{"formula": "PrGeBO₅", "sg": "P3₁", "xc": "r2SCAN meta-GGA", "crystallographic density Dx [g cm⁻³]": 5.28, "energy above the convex hull of competing phases [meV per atom]": -5}